First-principles data

crystal	symmetry	theory	states at the Fermi level [per eV per atom]
cubic VMnRuIr	F-43m, no. 216	DFT (r2SCAN)	0.27
tetragonal MnRhSn4	I422, no. 97	DFT (r2SCAN)	0.32
orthorhombic BaCaCuGe3	Fmmm, no. 69	DFT (r2SCAN)	0.19
orthorhombic ZrAgAu2	Pmmn, no. 59	DFT (r2SCAN)	0.51